(001) Fr5HF4 surface (I4/m), film 12.3 angstroms in thickness by PET-MAD-S 1.6 (machine-learned potential) → specific surface energy 0.07 J/m^2
Pd3Au4AgSn8 (P-3m1), neutral Ag-on-Au antisite (next to 2 Pd and 6 Sn), 48-atom cell, μ_i = μ_i(pure element) by optB88-vdW (remark: doubtful: it includes the strain energy of another functional's geometry) → E_f 0.46 eV
Cu2ZnSiS4 (Pc), Br substituting for S (site 2 of 4), 1 in 16 by r2SCANh → calculated width of the largest electronic gap close to E_F 1.407 eV, calculated gap between the highest occupied and lowest unoccupied levels 1.407 eV, net μ_spin per cell 1 μ_B, maximum site-projected spin moment 0.283 μ_B [experiment: undoped Cu2ZnSiS4 (orthorhombic, wurtzite-derived, Pmn21): band gap 3.25 eV]
stannite Cu2HgSnTe4, S incorporated on the Te sublattice, sublattice concentration 1/16 by HSE → calculated width of the largest electronic gap close to E_F 0.425 eV, calculated gap between the highest occupied and lowest unoccupied levels 0.425 eV
(0001) Rh3In4 surface (R-3m), film 7.2 angstroms in thickness by vdW-DF-cx → WF 4.30 eV
Cu4Pd2Co8NiPt (I4/mmm) by GGA-PBEsol → average DOS within approximately ±0.4 eV of the Fermi level 1.203 states/eV per atom, spin polarization around the Fermi energy -69.67 %, maximum site-projected spin moment 1.707 μ_B, alloy formation enthalpy from the P4/mmm parent compounds Cu2PdCo4Ni and Cu2PdCo4Pt 0.892 meV/atom
Sn3Ge3Si4 (Cm), P substituting for Ge (next to 1 Ge, 1 Si and 2 Sn), 1 in 9 by SevenNet-l3i5 (machine-learned potential) → substitutional energy 0.13 eV
RhAg2F8 (C2/m), (100) surface, 4.8 Å film by r²SCAN (remark: doubtful) → WF 7.27 eV
NbIr8 (I4/mmm) by GGA-PBEsol → frequency of the lowest Γ-point optical mode (negative values denote imaginary frequencies) 111.1 1/cm
Hf3Ti4N7 (I4mm), Zr incorporated on the Ti sublattice (site 4 of 4), x_Zr = 25% by WC → average DOS within approximately ±0.4 eV of the Fermi level 0.364 states/eV per atom
Ag3Zn4Al2 (C2/m) by r2SCAN-L → average DOS within approximately ±0.4 eV of the Fermi level 0.281 states/eV per atom
Na4Ag2I5Cl (C2/m) by MACE-MPA-0 (machine-learned potential) → isotropic shear modulus μ (Hill approximation) 5.56 GPa, VRH Young's modulus 15.11 GPa, ω_max(Γ) of the simulation cell 160.9 1/cm, ν_VRH 0.360, polycrystalline P-wave velocity 2.444 km s⁻¹, transverse wave speed c_T in a polycrystalline solid 1.143 km s⁻¹